The (010) surface of Ta2O5 (Pmmn) (19.5 Å film) was studied in DFT (PBEsol), where its avg. NN distance rNN equals 1.929 Å, its film thickness t from the outermost nuclear positions equals 17.52 Å and its shortest interatomic distance equals 1.880 Å. Within DFT (PBEsol), the (11-20) face of nickel trialuminide (R-3m) (5.7 Å thick layer) is found to have an avg. NN distance rNN of 2.463 Å, a film thickness t from the outermost nuclear positions of 4.351 Å and a shortest interatomic distance of 2.313 Å. Within DFT (PBE), the (11-20) face of CdSnPSb (R3m) (6.6 Å thick layer) is found to have an avg. NN distance rNN of 2.595 Å, a film thickness t from the outermost nuclear positions of 5.048 Å and a shortest interatomic distance of 2.436 Å. A 2D sheet of Ge4H (outermost H replaced by F) was studied in DFT (PBE), where its avg. NN distance rNN equals 2.198 Å, its distance between the outermost atomic planes equals 14.27 Å and its nearest-neighbour separation between a substitutional atom and the host film equals 1.772 Å. Within DFT (PBEsol), the (001) face of rock salt caesium chloride (3.4 Å thick layer) is found to have an avg. NN distance rNN of 3.444 Å, a film thickness t from the outermost nuclear positions of 0.000 Å and a shortest interatomic distance of 3.444 Å. Within DFT (PBEsol), the (11-20) surface of Ti2AlN (P63/mmc) (7.4 Å film) is found to have an avg. NN distance rNN of 2.186 Å, a film thickness t from the outermost nuclear positions of 5.851 Å and a shortest interatomic distance of 1.930 Å. A 2D sheet of ZrSSe (P-3m1) (4L) was studied in rev-vdW-DF2, where its avg. NN distance rNN equals 2.607 Å, its distance between the outermost atomic planes equals 21.01 Å and its avg. interlayer spacing equals 5.967 Å. The (110) face of face-centered tetragonal indium metal (12.2 Å thick layer) was studied in DFT (PBE), where its avg. NN distance rNN equals 3.350 Å and its film thickness t from the outermost nuclear positions equals 9.695 Å. The (11-20) face of ordered In0.2Al0.8P0.6As0.4 (R3m) (6.0 Å thick layer) was studied in DFT (PBE), where its avg. NN distance rNN equals 2.398 Å, its film thickness t from the outermost nuclear positions equals 4.699 Å and its shortest interatomic distance equals 2.333 Å. Within DFT (PBEsol), the (0001) face of Li3Ga2 intermetallic (R-3m) (18.4 Å thick layer) (remark: doubtful) is found to have an avg. NN distance rNN of 2.609 Å. The (100) surface of Pd2GeSi (Pmn21) (5.2 Å film) was studied in DFT (PBE), where its avg. NN distance rNN equals 2.438 Å, its film thickness t from the outermost nuclear positions equals 3.356 Å and its shortest interatomic distance equals 2.391 Å. The (010) face of ordered TaAs0.5P0.5 (Imm2) (5.1 Å thick layer) was studied in DFT (PBEsol), where its avg. NN distance rNN equals 2.509 Å, its film thickness t from the outermost nuclear positions equals 3.383 Å and its shortest interatomic distance equals 2.448 Å. The (110) face of chalcopyrite AIS (4.2 Å thick layer) was studied in r2SCAN meta-GGA, where its avg. NN distance rNN equals 2.419 Å, its film thickness t from the outermost nuclear positions equals 3.027 Å and its shortest interatomic distance equals 2.409 Å. The (110) face of sodium iodide (Fm-3m) (4.5 Å thick layer) was studied in DFT (PBEsol), where its avg. NN distance rNN equals 3.019 Å, its film thickness t from the outermost nuclear positions equals 2.569 Å and its shortest interatomic distance equals 3.019 Å. Within PBE+D3(BJ), a 2D sheet of ordered Hf0.5Zr0.5S2 (P21/m) (2L) is found to have an avg. NN distance rNN of 2.544 Å, a distance between the outermost atomic planes of 8.694 Å and an avg. interlayer spacing of 5.767 Å. The (11-20) face of CaSiGe (R3m) (7.8 Å thick layer) was studied in r2SCAN meta-GGA, where its avg. NN distance rNN equals 2.583 Å, its film thickness t from the outermost nuclear positions equals 6.246 Å and its shortest interatomic distance equals 2.369 Å. The (010) face of ZrNb2 intermetallic (Fmmm) (4.9 Å thick layer) was studied in DFT (PBE), where its avg. NN distance rNN equals 2.802 Å, its film thickness t from the outermost nuclear positions equals 2.470 Å and its shortest interatomic distance equals 2.719 Å. Within DFT (PBEsol), the (100) face of gallium aluminum sulfide GaAlS3 (C2/m) (15.1 Å thick layer) is found to have an avg. NN distance rNN of 2.287 Å, a film thickness t from the outermost nuclear positions of 13.09 Å and a shortest interatomic distance of 2.235 Å. Within DFT (PBEsol), the (010) surface of WMo2 (Fmmm) (8.9 Å film) is found to have an avg. NN distance rNN of 2.656 Å, a film thickness t from the outermost nuclear positions of 6.538 Å and a shortest interatomic distance of 2.651 Å. Within DFT (PBEsol), the (11-20) surface of CaZn2Sb2 (P-3m1) (6.6 Å film) is found to have an avg. NN distance rNN of 2.734 Å, a film thickness t from the outermost nuclear positions of 4.843 Å and a shortest interatomic distance of 2.625 Å. The (010) face of tantalum vanadium oxide TaVO5 (P21/m) (9.4 Å thick layer) was studied in DFT (PBE), where its avg. NN distance rNN equals 1.790 Å, its film thickness t from the outermost nuclear positions equals 8.580 Å and its shortest interatomic distance equals 1.595 Å. Within r²SCAN+D3(BJ), a 2D sheet of HfSSe (C2/m) (3L) is found to have an avg. NN distance rNN of 2.577 Å, a distance between the outermost atomic planes of 15.44 Å and an avg. interlayer spacing of 6.119 Å. The (010) face of ordered In0.4Ga0.2Al0.4As (Cm) (8.3 Å thick layer) was studied in DFT (PBEsol), where its avg. NN distance rNN equals 2.478 Å, its film thickness t from the outermost nuclear positions equals 6.941 Å and its shortest interatomic distance equals 2.429 Å. Within DFT (PBEsol), the (100) surface of orthorhombic NiGe (Pnma) (10.6 Å film) is found to have an avg. NN distance rNN of 2.343 Å, a film thickness t from the outermost nuclear positions of 9.819 Å and a shortest interatomic distance of 2.305 Å. Within DFT (PBE), the (100) face of SrAgSeF (P4/nmm) (10.5 Å thick layer) is found to have an avg. NN distance rNN of 2.557 Å, a film thickness t from the outermost nuclear positions of 8.706 Å and a shortest interatomic distance of 2.365 Å. The (10-10) face of diiron silicide (P-3m1) (13.5 Å thick layer) was studied in DFT (PBEsol), where its avg. NN distance rNN equals 2.348 Å, its film thickness t from the outermost nuclear positions equals 12.37 Å and its shortest interatomic distance equals 2.322 Å. Within DFT (PBEsol), the (11-20) face of zirconium molybdenum nitride ZrMoN2 (P-6m2) (5.9 Å thick layer) is found to have an avg. NN distance rNN of 2.076 Å, a film thickness t from the outermost nuclear positions of 4.591 Å and a shortest interatomic distance of 1.986 Å. Within DFT (PBE), the (010) surface of WVO4 (Cmmm) (13.7 Å film) is found to have an avg. NN distance rNN of 1.951 Å, a film thickness t from the outermost nuclear positions of 13.15 Å and a shortest interatomic distance of 1.867 Å. Within DFT (PBEsol), the (010) face of ordered Sc0.5Al0.5N (Pmmn) (4.4 Å thick layer) is found to have an avg. NN distance rNN of 2.062 Å, a film thickness t from the outermost nuclear positions of 2.240 Å and a shortest interatomic distance of 2.015 Å. Within DFT (PBEsol), the (11-20) surface of PbSn2Se3 (P-3m1) (8.5 Å film) is found to have an avg. NN distance rNN of 2.775 Å, a film thickness t from the outermost nuclear positions of 6.405 Å and a shortest interatomic distance of 2.750 Å. Within DFT (PBEsol), the (001) face of titanium(II) selenide (Pnma) (9.3 Å thick layer) is found to have an avg. NN distance rNN of 2.496 Å, a film thickness t from the outermost nuclear positions of 8.243 Å and a shortest interatomic distance of 2.446 Å. Within DFT (PBEsol), the (001) face of HfSn intermetallic (P213) (11.2 Å thick layer) is found to have an avg. NN distance rNN of 2.921 Å, a film thickness t from the outermost nuclear positions of 9.422 Å and a shortest interatomic distance of 2.896 Å.